* clean Mo(110) surface, reaction CHO2* + H2 → HCOOH + H* at a full inhibitor layer of HCOOH (bound by HCOOH → CHO2* + ½ H2; 7.2 per nm²), 1.54 nm² cell, gas at 10 Pa: transition-state theory on rev-vdW-DF2//r2SCAN+rVV10 (remark: r2SCAN+rVV10 missed its lab check on layers' densities and losses; a lower path may exist; the saddle may be that of another motion) Ea(from adsorbed state, 250 °C) in the Arrhenius rate law 1.58 eV, decadic logarithm of the rate coefficient in s⁻¹ for reaction out of the adsorbed state at 250 °C -3.9, common logarithm of the rate coefficient for the reverse process (per second) at 250 °C 4.7, lg of the reactive collision probability at the surface at 250 °C -16.9
* amorphous Al₂O₃ with no terminating surface groups, reaction RuCp2 → Ru(C5H5)* + C5H5* (RuCp2 = bis(cyclopentadienyl)ruthenium), 1.11 nm² cell: HSE06-D3(BJ)//r2SCAN+rVV10 (remark: r2SCAN+rVV10 missed its lab check on barriers; a lower path may exist; includes a rearrangement of the surface; one patch of a glass that a learned potential made) activation barrier from the adsorbed state 2.66 eV
* TiN (100), bare, reaction Mo(CO)6 → Mo(CO)5* + CO* at a full inhibitor layer of butyltrihydroxysilane (bound by Si(nBu)(OH)3 → SiC4H11O3* + ½ H2; 5.6 per nm²), less one molecule per cell,, 1.78 nm² cell, gas at 10 Pa: transition-state theory on r2SCAN+rVV10 (remark: not checked against measurements; a surface atom is drawn up, over an unknown barrier; from a constrained structure, not a true saddle; its electronic state is in doubt; the final products' energy is unknown; with estimated vibrations) log10 of net reaction events per site per second at 150 °C, disregarding competing reactions -65.2, log10 of net reaction events per site per second at 250 °C, disregarding competing reactions -53.1, log10 of net reaction events per site per second at 350 °C, disregarding competing reactions -44.8
* Ru(0001) slab carrying a complete H adlayer in the fcc hollows, tricarbonyl(2,3-dimethylbutadiene)ruthenium adsorbed, 1.01 nm² cell: optB88-vdW//r2SCAN+rVV10 (remark: not checked against measurements) adsorption energy of the intact molecule, negative when bound -0.73 eV
* amorphous HfO₂ with 6.7 OH per 100 Å² of surface, reaction [C7H5O2]* + HfCl4 → Cl* + [C7H5O2]HfCl3* at a full inhibitor layer of benzoic acid (bound by PhCOOH + OH* → C7H5O2* + H2O; 5.0 per nm²), 1.19 nm² cell: optB88-vdW//r2SCAN+rVV10 (remark: not checked against measurements; from a constrained structure, not a true saddle; one patch of a glass that a learned potential made) apparent activation energy relative to the separated reactants 3.16 eV, activation barrier from the adsorbed state 3.73 eV
* W(110) with a (2×1) array of threefold-coordinated O adatoms at a coverage of 0.5 ML, reaction C4H9S* → C4H8 + S* + H* at a full inhibitor layer of butanethiol (bound by BuSH → C4H9S* + ½ H2; 5.3 per nm²), 1.70 nm² cell: transition-state theory on r2SCAN+rVV10 (remark: this method missed its lab check on layers' densities and losses; a higher saddle may lie on the way; with estimated vibrations) Arrhenius Ea of the forward reaction at 250 °C 1.73 eV, forward log10 A (A in s⁻¹, 250 °C) 13.7, log10 of the forward reaction rate constant in s⁻¹, T = 250 °C -3.0
* clean Cu(110) surface, reaction Hf(NMe2)4 → Hf(NMe2)3* + NMe2* (Hf(NMe2)4 = tetrakis(dimethylamido)hafnium) at a full inhibitor layer of aniline (bound by aniline → C6H6N* + ½ H2; 3.7 per nm²), 1.08 nm² cell: rev-vdW-DF2//r2SCAN+rVV10 (remark: not checked against measurements) E(adsorbed products) − E(separated reactants) 0.80 eV
* bare Ge(100), with buckled dimers (p(2×2)), reaction Si3H8 → SiH2(SiH3)* + SiH3*, 1.28 nm² cell: rev-vdW-DF2//r2SCAN+rVV10 (remark: not checked against measurements) E(adsorbed products) − E(separated reactants) -1.73 eV
* amorphous Si3N4 with 4.3 NH2 and 4.3 NH per nm², reaction N-H* + Ir(acac)3 → N-Ir(acac)2* + Hacac (Ir(acac)3 = tris(acetylacetonato)iridium), 2.33 nm² cell, gas at 10 Pa: transition-state theory on ωB97M-V//r2SCAN+rVV10 (remark: not checked against measurements; its edge-sharing tetrahedra may be unusually reactive; one patch of a glass that a learned potential made; the slab has a lower form) Ea for desorption of the gaseous product (Arrhenius, 250 °C) 1.36 eV, log10 of the desorption rate constant of the gaseous product in s⁻¹ at 250 °C 6.9
* amorphous SiO2 with 4.1 OH per nm², reaction O-H* + Ru(EtCp)2 → O-Ru(EtCp)* + EtCpH (Ru(EtCp)2 = bis(ethylcyclopentadienyl)ruthenium) at a full inhibitor layer of octylphosphonic acid (bound by OctPO3H2 + OH* → PC8H18O3* + H2O; 4.1 per nm²), less one molecule per cell,, 1.45 nm² cell, gas at 10 Pa: transition-state theory on ωB97M-V//r2SCAN+rVV10 (remark: not checked against measurements; from a constrained structure, not a true saddle; one patch of a glass that a learned potential made; the reference layer relaxed to a lower form; the separated products may be too high; the slab has a lower form; with estimated vibrations) log10 of net reaction events per site per second at 150 °C, disregarding competing reactions -36.1, log10 of net reaction events per site per second at 250 °C, disregarding competing reactions -29.9, log10 of net reaction events per site per second at 350 °C, disregarding competing reactions -25.6
* Si(100)-(2×1):H with one H per dimer atom, MoOCl4 adsorbed, 1.18 nm² cell: transition-state theory on HSE06-D3(BJ)//r2SCAN+rVV10 (remark: not checked against measurements; an electron probably moves on adsorption; its electronic state is in doubt) Arrhenius activation energy Ea,des for desorption of the intact molecule, T = 250 °C 0.76 eV, log10 of the first-order rate constant for molecular desorption in s⁻¹ at 150 °C 7.5, log10 of the first-order rate constant for molecular desorption in s⁻¹ at 250 °C 9.3, log10 of the first-order rate constant for molecular desorption in s⁻¹ at 350 °C 10.5, log10 of the first-order rate constant for molecular desorption in s⁻¹ at 450 °C 11.3
* pristine NiSi(010) in the Pnma setting, where b is the smallest lattice parameter, reaction [C4H9S]* + MoCl5 → Cl* + [C4H9S]MoCl4 at a full inhibitor layer of butanethiol (bound by BuSH → C4H9S* + H*; 4.4 per nm²), 1.13 nm² cell, gas at 10 Pa: transition-state theory on r2SCAN+rVV10 (remark: not checked against measurements; each molecule is taken to wait as the bound ion; from a constrained structure, not a true saddle; other bonds change too; the adsorbed precursor is ionized, so this holds only at about one per cell; the products lie above the transition state; the slab has a lower form; with estimated vibrations) log10 of net reaction events per site per second at 250 °C, disregarding competing reactions -0.2, log10 of net reaction events per site per second at 400 °C, disregarding competing reactions 1.2, log10 of net reaction events per site per second at 550 °C, disregarding competing reactions 0.9
* Cu2O(100) with 5.6 bridging OH per nm² (a model of copper's native oxide), carrying the product of Ru(C6H6)(chd) → C12H13Ru* + H* (by C-H scission, and then H2O leaves to the gas, taking the surface's OH with it), reaction Ru(chd)(C6H5)* + H2 → Ru(C6H5)(H2)* + chd (with the co-reactant's H-H bond parted), 1.43 nm² cell, gas at 10 Pa: transition-state theory on HSE06-D3(BJ)//r2SCAN+rVV10 (remark: not checked against measurements; the precursor's own reaction is doubtful; with estimated vibrations) Ea for desorption of the gaseous product (Arrhenius, 250 °C) 0.75 eV, log10 of the desorption rate constant of the gaseous product in s⁻¹ at 250 °C 8.9
* amorphous MoO3 with 4.1 OH per nm² (a model of molybdenum's native oxide), carrying the product of Ru(PhEt)(Et-chd) → Ru(PhEt)* + Et-chd, reaction Ru(PhEt)* + H2 → Ru(H2)* + PhEt, 1.46 nm² cell: optB88-vdW//r2SCAN+rVV10 (remark: not checked against measurements; a lower path may exist; a structure isn't fully relaxed; from a constrained structure, not a true saddle; includes a rearrangement of the surface; its electronic state is in doubt; one patch of a glass that a learned potential made; the precursor's own reaction is doubtful) activation barrier from the adsorbed state 0.64 eV
* bare C54 TiSi₂(001) surface, reaction [C5H4N]* + HfCl4 → Cl* + [C5H4N]HfCl3* at a full inhibitor layer of pyridine (bound by pyridine → C5H4N* + H*; 3.8 per nm²), less one molecule per cell,, 1.57 nm² cell, gas at 10 Pa: transition-state theory on optB88-vdW//r2SCAN+rVV10 (remark: not checked against measurements; a lower path may exist; from a constrained structure, not a true saddle; the product can fall back, so it assumes a further step that takes 1 s; the slab has a lower form; the top may be a constrained point on the way into the layer; with estimated vibrations) log10 of net reaction events per site per second at 150 °C, disregarding competing reactions -22.1, log10 of net reaction events per site per second at 250 °C, disregarding competing reactions -17.9, log10 of net reaction events per site per second at 350 °C, disregarding competing reactions -15.1
* amorphous WO₃ with 4.1 × 10¹⁴ OH/cm² (model of W native oxide), reaction MoO2(acac)2 → MoO2(acac)* + acac* (MoO2(acac)2 = bis(acetylacetonato)dioxomolybdenum), 1.46 nm² cell, gas at 10 Pa: transition-state theory on rev-vdW-DF2//r2SCAN+rVV10 (remark: this method missed its lab check on sticking probabilities; a higher saddle may lie on the way; an approximate top, which may be no true saddle; one patch of a glass that a learned potential made; with estimated vibrations) Ea(from adsorbed state, 250 °C) in the Arrhenius rate law 0.92 eV, decadic logarithm of the rate coefficient in s⁻¹ for reaction out of the adsorbed state at 250 °C 3.4, common logarithm of the rate coefficient for the reverse process (per second) at 250 °C 1.5, log10(r_fwd / s⁻¹) per site at 250 °C, reverse reaction neglected -0.3
* hydroxylated rutile SnO₂(110) surface, terminal OH density 4.7 nm⁻² and bridging OH density 4.7 nm⁻², reaction O-[C3H9Si]* + Hf(NMe2)4 → O-Hf(NMe2)3* + [C3H9Si]NMe2 (Hf(NMe2)4 = tetrakis(dimethylamido)hafnium) at a full inhibitor layer of (dimethylamino)trimethylsilane (bound by SiMe3(NMe2) + H* → SiC3H9* + C2H7N; 2.3 per nm²), less one molecule per cell,, 1.29 nm² cell: optB88-vdW//r2SCAN+rVV10 (remark: not checked against measurements; other bonds change too; sensitive to the slab's thickness) E(adsorbed products) − E(separated reactants) -1.46 eV, reaction energy including product desorption, relative to the separated reactants -1.30 eV